Simulation summary

HSE run on amorphous Al3O3N, C on N's site, mean over sites (remark: this method missed its lab check in oxides; a learned potential made the glass; only 3 of 6 sites gave a value) finished: vertical CTL (0 → +1) vs. VBM = -0.33 eV, E_c − E_vert(0→+1) = 4.71 eV